Calculated properties

We ran r²SCAN ΔSCF on HSE06 geometries on a Hf atom (bonded to 5 O at 2.04 to 2.40 Å and 1 N at 2.04 Å; bonded to the added N; 2.4 Å into the amorphous HfO2 from the interface) at an O vacancy with added N (charge -1; 1.0 Å into the amorphous HfO2 from the interface) in a stack of amorphous HfO$_2$ film on amorphous InGa$_3$Zn$_2$O$_8$ (remark: atoms' shifts narrowly missed their lab check; one small model of the interface; the frozen core made Hf's shifts 21% too large in test molecules) and found that its Hf 4f XPS peak shift toward higher binding energy from the average position inside the amorphous HfO$_2$ before the defect is introduced is -0.65 eV. When a Hf atom (bonded to 5 O at 1.91 to 2.18 Å and 1 Cl at 2.74 Å; bonded to the added Cl; 2.3 Å into the amorphous HfO2 from the interface) at an O dangling bond (backed by two Hf) with Cl in place of the O (charge 0; 1.0 Å into the amorphous HfO2 from the interface) in a stack of single-layer WS$_2$ with an amorphous HfO$_2$ overlayer is calculated with HSE06 ΔSCF on HSE06+D3(BJ) geometries (remark: atoms' shifts narrowly missed their lab check; one small model of the interface; the frozen core made Hf's shifts 21% too large in test molecules), the E$_B$(Hf 4f, with defect) − E$_B$(Hf 4f, same atom without defect) is -0.02 eV. When a Hf atom (bonded to 6 O at 2.03 to 2.22 Å; 2.1 Å from the defect's centre; 6.4 Å into the orthorhombic Hf0.5Zr0.5O2 from the interface) at an O vacancy (charge 0; 5.9 Å into the orthorhombic Hf0.5Zr0.5O2 from the interface) in a stack of orthorhombic Hf0.5Zr0.5O2(100) on amorphous SiO2 is calculated with PBEsol ΔSCF on HSE06 geometries (remark: atoms' shifts narrowly missed their lab check; one small model of the interface; the alloy is an ordered stand-in; the frozen core made Hf's shifts 21% too large in test molecules), the E$_B$(Hf 4f, with defect) − E$_B$(Hf 4f, same atom without defect) is -0.54 eV, the initial-state contribution to the Hf 4f core-level shift relative to the same atom without the defect is -0.10 eV and the ΔE$_B$^final(Hf 4f), screening term only, vs. the same atom without the defect is -0.44 eV. When a Hf-site vacancy paired with H in an interstitial position in hafnon (hafnium silicate) (charge -1, atom: Hf with 7 O at 1.97 to 2.22 Å, 3.6 Å from the defect) is calculated with HSE06 ΔSCF on r²SCAN geometries (remark: such values missed their lab check, which had only other elements; the frozen core may make Hf's shifts 10 to 20% too large), the Hf 4f core-level binding energy shift from the defect-free crystal is -0.49 eV. We ran PBEsol ΔSCF on r²SCAN geometries on Hf substituting for Ge paired with a Ge-site vacancy in quartz-type germanium dioxide (charge 0, atom: Hf with 5 O at 1.94 to 2.74 Å, part of the defect) (remark: such values missed their lab check, which had only other elements; the frozen core may make Hf's shifts 10 to 20% too large) and found that its Hf 4f binding energy minus that of hafnium substituting for germanium in charge state 0 is 0.34 eV. We ran r²SCAN ΔSCF on Hf substituting for Y paired with N substituting for O in C-type yttrium oxide (charge 0, on the Y site with 6 O at 2.25 to 2.33 Å, atom: Hf with 1 N at 2.03 Å and 5 O at 2.12 to 2.24 Å, part of the defect) (remark: such values missed their lab check, which had only other elements; the frozen core may make Hf's shifts 10 to 20% too large) and found that its Hf 4f binding energy minus that of hafnium substituting for yttrium in charge state +1 is -0.96 eV, its initial-state component of the Hf 4f XPS chemical shift, referenced to hafnium substituting for yttrium in the +1 charge state is -0.79 eV and its final-state contribution to the Hf 4f core-level shift relative to Hf on the Y site in charge state +1 is -0.17 eV. We ran LAK ΔSCF on r²SCAN geometries on a Hf atom (bonded to 6 O at 2.10 to 2.29 Å and 1 N at 2.20 Å; bonded to the added N; 2.9 Å into the monoclinic HfO2(010) from the electrode's outer plane) at N on O's site (1.4 Å outside the electrode's outer plane) in a stack of monoclinic HfO$_2$(010) sandwiched between Mo(110) electrodes (remark: atoms' shifts narrowly missed their lab check; one small model of the interface; without the defect, a final state screened by an electron from the metal, up to 1 eV under the poorly screened one; a final state screened by an electron from the metal, up to 1 eV under the poorly screened one; the frozen core made Hf's shifts 21% too large in test molecules) and found that its E$_B$(Hf 4f, with defect) − E$_B$(Hf 4f, same atom without defect) is -0.29 eV. When a Hf atom (bonded to 5 O at 1.89 to 2.19 Å; 2.8 Å into the amorphous HfO2 from the SiO2/HfO2 interface nearest the channel's lower face) in a stack of HfO$_2$/SiO$_2$/Si$_{0.75}$Ge$_{0.25}$(001) (channel strained to Si) is calculated with HSE06 ΔSCF (remark: atoms' shifts narrowly missed their lab check; one small model of the interface; the alloy is an ordered stand-in; a final state kept from drawing electrons into an empty level; the frozen core made Hf's shifts 21% too large in test molecules), the ΔBE(Hf 4f) vs. the amorphous HfO$_2$ interior mean is -0.06 eV. We ran HSE06 ΔSCF on a Hf atom (bonded to 6 O at 2.00 to 2.23 Å; 2.7 Å from the defect's centre; 3.3 Å into the amorphous HfO2 from the interface) at an O vacancy (charge +2; 5.1 Å into the amorphous HfO2 from the interface) in a stack of amorphous HfO$_2$ film on amorphous Al$_2$O$_3$ (remark: atoms' shifts narrowly missed their lab check; one small model of the interface; includes a wider rearrangement of the stack; the frozen core made Hf's shifts 21% too large in test molecules) and found that its Hf 4f XPS peak shift toward higher binding energy from the average position inside the amorphous HfO$_2$ before the defect is introduced is 0.58 eV. We ran r²SCAN ΔSCF on Hf substituting for Zr paired with La substituting for Zr in monoclinic zirconia (charge -1, atom: Hf with 7 O at 2.06 to 2.21 Å, part of the defect) (remark: such values missed their lab check, which had only other elements; the frozen core may make Hf's shifts 10 to 20% too large) and found that its Hf 4f binding energy minus that of hafnium substituting for zirconium in charge state 0 is -0.18 eV, its initial-state component of the Hf 4f XPS chemical shift, referenced to hafnium substituting for zirconium in the 0 charge state is -0.18 eV and its final-state contribution to the Hf 4f core-level shift relative to Hf on the Zr site in charge state 0 is 0.00 eV. We ran HSE06 ΔSCF on r²SCAN geometries on a Hf-site vacancy paired with Li in an interstitial position in monoclinic hafnium oxide (charge -1, atom: Hf with 6 O at 2.04 to 2.21 Å, 3.7 Å from the defect) (remark: such values missed their lab check, which had only other elements; the frozen core may make Hf's shifts 10 to 20% too large) and found that its Hf 4f core-level binding energy shift from the defect-free crystal is -0.07 eV. We ran PBEsol ΔSCF on r²SCAN geometries on a Hf atom (bonded to 7 O at 2.01 to 2.30 Å; 3.1 Å from the defect's centre; 3.1 Å into the monoclinic HfO2(010) from the electrode's outer plane) at interstitial H (2.1 Å into the monoclinic HfO2(010) from the electrode's outer plane) in a stack of O-enriched TiN(001)/monoclinic HfO$_2$(010)/TiN(001) heterostructure (O excess of 7.5 nm⁻²) (remark: atoms' shifts narrowly missed their lab check; one small model of the interface; the frozen core made Hf's shifts 21% too large in test molecules) and found that its E$_B$(Hf 4f, with defect) − E$_B$(Hf 4f, same atom without defect) is 0.33 eV, its initial-state contribution to the Hf 4f core-level shift relative to the same atom without the defect is 0.32 eV and its ΔE$_B$^final(Hf 4f), screening term only, vs. the same atom without the defect is 0.01 eV. We ran HSE06 ΔSCF on a Hf atom (bonded to 6 O at 1.97 to 2.34 Å and 1 H at 2.03 Å; bonded to the added H; 1.2 Å into the amorphous HfO2 from the SiO2/HfO2 interface nearest the channel's lower face) at interstitial H (charge -1; 0.6 Å into the amorphous SiO2 from the SiO2/HfO2 interface nearest the channel's lower face) in a stack of HfO$_2$/SiO$_2$/Si(110) (remark: atoms' shifts narrowly missed their lab check; one small model of the interface; without the defect, a final state kept from drawing electrons into an empty level; a final state kept from drawing electrons into an empty level; the frozen core made Hf's shifts 21% too large in test molecules) and found that its E$_B$(Hf 4f, with defect) − E$_B$(Hf 4f, same atom without defect) is -0.66 eV. When a Hf atom (bonded to 5 O at 2.00 to 2.19 Å and 1 N at 2.17 Å; bonded to the added N; 1.5 Å into the amorphous HfO2 from the interface) at N on O's site with added H (charge 0; 0.9 Å into the amorphous In3GaZn2O8 from the interface) in a stack of amorphous HfO$_2$ film on amorphous In$_3$GaZn$_2$O$_8$ is calculated with PBEsol ΔSCF on HSE06 geometries (remark: atoms' shifts narrowly missed their lab check; one small model of the interface; the frozen core made Hf's shifts 21% too large in test molecules), the E$_B$(Hf 4f, with defect) − E$_B$(Hf 4f, same atom without defect) is -0.04 eV, the initial-state contribution to the Hf 4f core-level shift relative to the same atom without the defect is 0.01 eV and the ΔE$_B$^final(Hf 4f), screening term only, vs. the same atom without the defect is -0.05 eV. We ran r²SCAN ΔSCF on HSE06+D3(BJ) geometries on a Hf atom (bonded to 7 O at 2.02 to 2.29 Å; 2.1 Å from the defect's centre; 2.3 Å into the amorphous HfO2 from the interface) at an O dangling bond (backed by one Hf) (charge +1; 0.3 Å into the amorphous HfO2 from the interface) in a stack of amorphous HfO2 on monolayer WSe2 (remark: atoms' shifts narrowly missed their lab check; one small model of the interface; includes a wider rearrangement of the stack; atoms move off their sites; the frozen core made Hf's shifts 21% too large in test molecules) and found that its Hf 4f XPS peak shift toward higher binding energy from the average position inside the amorphous HfO$_2$ before the defect is introduced is 0.57 eV. We ran HSE06 ΔSCF on r²SCAN geometries on Ge substituting for Si paired with Hf substituting for Si in β-silicon nitride (space group No. 176) (charge -2, atom: Hf with 6 N at 1.92 to 2.71 Å, part of the defect) (remark: such values missed their lab check, which had only other elements; the frozen core may make Hf's shifts 10 to 20% too large) and found that its Hf 4f binding energy minus that of hafnium substituting for silicon in charge state 0 is -1.12 eV.